First-principles data

Within BEEF-vdW, a (001)-oriented Nb5 Ru6 Ta1 surface (Immm, No. 71) (film 12.6 angstroms in thickness) (remark: doubtful: it includes the strain energy of another functional's geometry) is found to have a surface energy γ of 2.54 J m⁻².

a (100)-oriented As2 Cr1 surface (C2/m, No. 12) (film 7.6 angstroms in thickness) was studied in PBEsol, where its surface energy γ equals 1.15 J m⁻².

A Cu-for-Mn substitution in Al1 F5 Mn1 (Cmcm, No. 63) (sublattice concentration 1/6) was studied in HSE06 (remark: doubtful: it includes the strain energy of another functional's geometry), where its substitution energy E_sub equals 3.44 eV.

C2 Er1 Ni1 (Amm2, No. 38) was studied in PBEsol, where its magnetic moment per atom equals 0.65 μB per atom.

Within r2SCAN+D3(BJ), ordered GaP0.5Sb0.5 (I-42d, No. 122) is found to have an E_form of -0.33 eV atom⁻¹.

Co substituting for Fe in Rh2O3(II)-type Fe2O3 (Pbcn) (1 in 16) was studied in HSE06, where its calculated largest gap near EF equals 2.240 eV, its calculated gap between the highest occupied and lowest unoccupied levels equals 2.240 eV, its net spin magnetic moment per cell equals 75 μB and its maximum spin magnetic moment on a single atom equals 4.188 μB. When undoped Fe2O3 (α, corundum type, R-3c) is measured, the band gap is 2.1 eV.

Nb7 Ru1 (I4/mmm, No. 139) was studied in r²SCAN, where its a equals 4.603 Å and its lattice constant c equals 13.08 Å.

The (010) surface of Rb2ZnGe (Cmcm) (19.6 Å film) was studied in r²SCAN, where its average nearest-neighbor distance equals 2.966 Å, its film thickness t from the outermost nuclear positions equals 19.36 Å and its smallest interatomic separation equals 2.366 Å.

Within LDA, a (100)-oriented Ir1 Y1 Zn1 surface (Cmcm, No. 63) (film 8.3 angstroms in thickness) is found to have a density of electronic states g(E) within roughly 0.2 eV on either side of the Fermi level of 0.392 states/eV per atom.

Within sX-LDA, the (010) surface of Fr4RbBr5 (Immm) (14.5 Å film) is found to have a calculated band-gap energy of 4.47 eV.

Within PBEsol, a (001)-oriented B1 Cr1 Zr1 surface (P4/nmm, No. 129) (film 6.7 angstroms in thickness) is found to have an electron work function of 3.67 eV.

The (100) surface of NbNi2Al5 (I4/mmm) (9.8 Å film) was studied in HISS (remark: doubtful: it includes the strain energy of another functional's geometry), where its surface energy γ equals 1.94 J m⁻².